## Si, Se substitutional paired with a B substitutional, charge +1, atom: Si with 3 Si at 2.35 to 2.36 Å and 1 Se at 2.50 Å, 2.5 Å from the defect
PBEsol ΔSCF on r2SCAN geometries results
remark: such values missed their lab check; one k-point can split like atoms by about 0.3 eV; the frozen core may make Si's shifts 10 to 20% too large; less sure, as charge may have moved towards the hole
Si 2p XPS chemical shift relative to the defect-free host: 1.02 eV

## polar orthorhombic (Pca21) HfO2 with Lu on 3.12% of the cation sites and Nb on 3.12% of the cation sites, stress-free, one quasi-random Hf30LuNbO64 cell, uniform polarization reversal with the polar and spacer layers swapping roles
r2SCAN meta-GGA results
remark: not checked against measurements; another path to the same state is lower
ΔE_sw (switching barrier): 60.4 meV per formula unit

## cubic Rh (Fm3̄m, no. 225), isolated [110] nanowire with a diameter of 0.81 nm, made, 10 atoms per unit cell, T = 300 K, transport along the wire axis
RPBE on rescaled r2SCAN geometries results
remark: not checked against measurements; functionals differ widely on its moments
conductance in the ballistic limit: 9.77 G₀
ballistic electrical conductance divided by cross-section area: 1.44 ×10¹⁵ S/m²
ratio of ballistic conductance per cross-sectional area to that of the bulk: 0.638
ratio of electrical conductivity to that of the bulk for a common constant relaxation time: 0.377
majority-spin ballistic conductance fraction G_maj/(G_maj + G_min): 50 %

## clean (0001) surface of ruthenium, band of the C-H stretch of CH3 bonded to N (the 4th highest in wavenumber of 5 such; 2 modes per cell) at the reacting site after the step Hf(NMe2)4 → Hf(NMe2)3* + NMe2*, slab model with a cell area of 1.0 nm²
rev-vdW-DF2 results
remark: such values missed their lab check in r2SCAN+rVV10; the product may have lower forms
harmonic vibrational frequency (intensity-weighted average): 2756 1/cm

## CH₃NH₂(a) → CH₃NH(a) + H(a) on the Mo(321) facet
optB88-vdW//rev-vdW-DF2 results
remark: the same calculation in rev-vdW-DF2 missed its lab check
E_TS − E_IS, with the adsorbed reactant as initial state: 0.68 eV
transition-state energy referenced to the vapor-phase reactant: -0.70 eV

## a-HfO₂ with a surface OH coverage of 6.7 per nm², full inhibitor layer of butylamine (bound by BuNH2 + OH* → C4H10N* + H2O), 4.2 molecules per nm² in a 1.19 nm² surface cell
optB88-vdW//r2SCAN+rVV10 results
remark: r2SCAN+rVV10 missed its lab check on layers' densities and losses; one patch of a glass that a learned potential made; the full layer is unfavourable at 200 °C and 100 Pa
mean ΔE_r per molecule: 0.26 eV
reaction energy for reinstating the most weakly bound molecule in the layer: 0.26 eV

## oxygen-deficient Al-doped rutile TiO₂ (2 Ti-site Al and 1 O vacancy in 8 f.u.), lowest-energy config. found, (001) film, ε_biaxial = 0%, SG Cm, ideal rutile axes a ≤ b
DFT-LDA results
remark: the same calculation in PBEsol on the r2SCAN+rVV10 structure missed its lab check
optical relative permittivity parallel to a: 5.63
ε_∞ along b: 5.63
optical-frequency dielectric constant for E ∥ c: 6.55

## amorphous oxide with a metal composition of In:Ga:Zn = 2:3:1, O atom (bonded to 1 In and 3 Ga; 2.59 Å from the defect) at an O vacancy holding one H (charge +1; as H on metal; the missing O was bonded to 1 In and 2 Ga; nearest metals Ga at 1.8 Å, In at 2.2 Å, Ga at 2.9 Å, Ga at 3.4 Å and Ga at 3.6 Å)
r2SCAN meta-GGA results
remark: such values missed their lab check; a learned potential made the glass; includes a lasting rearrangement of the glass
oxygen-17 quadrupolar coupling C_Q: 2.02 MHz
quadrupolar asymmetry: 0.15

## freestanding rutile-type TiO₂ (P42/mnm) nanosheet with (100) faces and a thickness of 6 cation layers, (2×2) cell, 3 HCl(ads)/54 Å² on each side
r2SCAN+rVV10 results
remark: not checked against measurements; sensitive to the arrangement of H
mean bond length of Cl bound to 1 cation (at the face with the higher vacuum level): 2.33 Å
mean Bader charge of Cl bound to 1 cation (at the face with the higher vacuum level): -0.58 e
⟨M–Cl⟩ bond length of 2-coordinated Cl at the higher-vacuum-level termination: 2.42 Å
average Bader charge of Cl bonded to 2 cations at the surface with the higher vacuum level: -0.58 e
⟨M–O⟩ bond length of 2-coordinated O at the higher-vacuum-level termination: 1.83 Å
average Bader charge of O bonded to 2 cations at the surface with the higher vacuum level: -1.06 e

## heavily doped β-Ga₂O₃ (C2/m) in which H occupies 1.67% of the O positions (N_H = 9.5×10²⁰ cm⁻³), neutral impurity under periodic boundary conditions, site surrounded by 3 Ga (1 being tetrahedral), site-symmetry group m (C_s), cell held at the undoped r2SCAN lattice, without spin-orbit coupling
HSE06 on r2SCAN geometries results
remark: not checked against measurements; another form is close in energy, and other methods may prefer it
number of free electrons donated by each dopant atom: 1

## amorphous Si₃N₄ surface with 4.3 NH₂ nm⁻² and 4.3 NH nm⁻², reaction [C4H7O2]* + Mo(CO)6 → [C4H7O2]Mo(CO)5* + CO at a full inhibitor layer of butanoic acid (bound by nPrCOOH + NH2* → C4H7O2* + NH3; 4.3 per nm²), less one molecule per cell,, 1.16 nm² supercell, gas pressure 10 Pa
transition-state theory on HSE06-D3(BJ)//r2SCAN+rVV10 results
remark: not checked against measurements; its edge-sharing tetrahedra may be unusually reactive; one patch of a glass that a learned potential made; the slab has a lower form; with estimated vibrations
base-10 logarithm of the per-site net rate in s⁻¹ at 150 °C, assuming no competing reactions: -10.4
base-10 logarithm of the per-site net rate in s⁻¹ at 250 °C, assuming no competing reactions: -8.4
base-10 logarithm of the per-site net rate in s⁻¹ at 350 °C, assuming no competing reactions: -7.1

## non-crystalline Si₄O₅N₂, one HCl molecule, saddle point at the diffusion bottleneck in one simulation cell, ring of 7 Si + 3 N + 4 O, center 2.23 Å from the nearest unperturbed host atom, closest contact d(H–O) = 1.62 Å
r2SCAN+rVV10 results
remark: a learned potential made the glass; for the intact gas, which may also react with the glass; the top is approximate, as no saddle converged
highest harmonic frequency of the guest (host atoms fixed): 2310 1/cm
2nd highest harmonic frequency of the guest (host atoms fixed): 860 1/cm
3rd highest guest harmonic frequency in the frozen-host approximation: 540 1/cm
4th highest harmonic eigenfrequency of the guest with the glass immobilised: 300 1/cm
5th highest harmonic eigenfrequency of the guest with the glass immobilised: 230 1/cm

## gaseous GaH3(PH3), name: trihydrido(phosphine)gallium
binary-encounter-Bethe (BEB) theory on Hartree-Fock orbitals with an ωB97M-V threshold results
remark: not checked against measurements
peak electron-impact TICS: 9.11 Å²
E(σ_max) for electron-impact ionization: 64 eV

## a-SiO₂ with a surface OH coverage of 4.1 per nm², reaction [C6H5N]H* + MoO2Cl2 → [C6H5N]MoO2Cl* + HCl at a full inhibitor layer of aniline (bound by aniline + OH* → C6H6N* + H2O; 3.4 per nm²), 1.45 nm² periodic slab model
rev-vdW-DF2//r2SCAN+rVV10 results
remark: not checked against measurements; one patch of a glass that a learned potential made; the slab has a lower form
transition-state energy referenced to the reactants at infinite separation: 1.23 eV
activation barrier from the adsorbed state: 1.73 eV
ΔE_r for forming the adsorbed products from the non-interacting reactants: 0.89 eV
reaction energy including product desorption, relative to the separated reactants: 0.76 eV

## NH on Se's site in free-standing monolayer InSe
dielectric-dependent range-separated hybrid r2SCAN results
remark: the defect holds the carrier little better than the perfect sheet does; such values missed their lab check
(+1/0) CTL above the VBM: 0.21 eV
(+1/0) CTL below the CBM: 2.97 eV
(+1/0) charge transition level relative to the vacuum level: -6.73 eV

## hydroxylated monoclinic ZrO2(-111), with 4.5 bridging OH per nm², intact adsorbed HfCl4, coverage 0.75 per nm²
r2SCAN on r2SCAN+rVV10 geometries results
remark: a bond of the surface opens
adsorption-induced vacuum level shift ΔE_vac (relative to the surface without adsorbate): 1.13 eV

## fluorosilicate glass (SiOF) with 7% F (modelled as Si36F8O68), reaction Si-F + HCl → Si-Cl + HF of one molecule with one Si-F bond, at one 1.58 Å bond picked for a low transition state, with the attacked Si bonded to F at 1.58, O at 1.60, O at 1.61 and O at 1.61 Å, and the leaving F to 1 Si
rev-vdW-DF2 on r2SCAN+rVV10 geometries results
remark: not checked against measurements; the glass is a bond-switching model
energy of the molecular precursor state relative to the gas-phase molecule plus the empty glass: -0.20 eV

## freestanding rutile-type SnO₂ (P42/mnm) nanosheet with (101) faces and a thickness of 10 cation layers, zero adsorbate coverage
one-shot HSE06 on r2SCAN+rVV10 orbitals and geometries results
remark: not checked against measurements; a one-shot gap may be too wide; the k-mesh can miss a band edge
depth of the bulk conduction band minimum below the mean vacuum level of the two faces: 5.80 eV

## first transition state in the aqueous oxidation of the Ga-P bond of Ga(OH)2(H2O)-PH2 (a cluster model of GaP) by H2O2, 3 further explicit waters, etchant at 1 mol/L, multistep oxidation; at this point: P-O forms, O-O breaks and 2 H transfers
ωB97M-V/SMD//B3LYP-D4 results
remark: probably too high, as this functional overestimates saddles with a long O-O bond
Wiberg bond index (WBI) for the Ga-P bond to the departing group: 0.85
intrinsic atomic orbital partial charge on the central gallium atom: 1.14 e
IAO partial charge of the leaving phosphorus atom: -0.05 e

## bare RuAl (110) substrate, surface Ru atom (bonded to 6 Al and 4 Ru, and to O of the adsorbate; 0.1 Å above the adsorbate-free surface's top heavy atom) beside intact adsorbed MeOH, coverage = 1.00/nm2
RPBE ΔSCF on r2SCAN+rVV10 geometries results
remark: its lab check passed, but had no case like this; its calibration, in a metal, may not carry over
Ru 3d5/2 BE (vs. E_F, one-point calibration to experiment): 278.83 eV

## gas-phase dissociative ionization e⁻ + CoMe(CO)2 → Co(CO)2 + CH3⁺ + 2 e⁻
r2SCAN-D4//ωB97X-D3(BJ) results
remark: not checked against measurements; the double hybrid and the other functionals disagree
reaction threshold energy from thermochemistry at 0 K: 11.94 eV

## Si vacancy with added 2 H near the interface of SiO2 on the polar faces of 4H-SiC, 3.2 Å from the SiO₂/4H-SiC(0001) Si-face interface (interface 1), on the 4H-SiC side
HISS results
remark: one site in one model; not checked against measurements
energy required to remove 2 H as free atoms, with the charge staying at -1: 8.55 eV
energy required to remove 2 H as free atoms, with the charge staying at -2: 8.70 eV
binding energy (positive if bound) relative to 2 free H atoms (Fermi level at the CBM of 4H-SiC): 8.14 eV

## elementary step SiH₃I* + * → SiH₃* + I* on C54-TiSi₂(111) with Si termination
rev-vdW-DF2 results
remark: this method missed its lab check; a pose with a barely broken bond is lower; it probably has a faster way to split
E_TS − E_IS, with the adsorbed reactant as initial state: 0.25 eV

## Co(CO)₃(NO) on the Co/Si-terminated (100) surface of CoSi at an initial Cl coverage of 6.8 atoms nm⁻², periodic surface cell of 1.17 square nanometres
r2SCAN+rVV10//rev-vdW-DF2 results
remark: the same calculation in rev-vdW-DF2 missed its lab check on clean surfaces; the surface itself rearranges; a bond is so stretched that an adsorbate may be little more than its pieces; the layer rearranges into a higher form than its reference, and a lower one may exist; a pose with a barely broken bond is lower; an adsorbed state may be short-lived; it may split as it lands; the slab's lower magnetic state isn't used
ΔE_ads relative to the clean surface (positive = weaker adsorption): 0.29 eV